DFT results

Ti-site As in cubic dititanium carbide (1 in 32) was studied in mBEEF (remark: doubtful: it includes the strain energy of another functional's geometry), where its substitution energy equals 3.19 eV.

Mn-site Cu in Fe4Mn in R-3m (1 in 7) was studied in DFT-HSE06 (remark: doubtful: it includes the strain energy of another functional's geometry), where its substitution energy equals -0.90 eV.

Os substituting for Ru in La3Ru in Pnma (1 in 8) was studied in AM05 (remark: doubtful: it includes the strain energy of another functional's geometry), where its substitution energy equals 0.42 eV.

W substituting for Mo in MoRu5 in Amm2 (1 in 6) was studied in DFT-PBEsol, where its substitution energy equals 0.01 eV.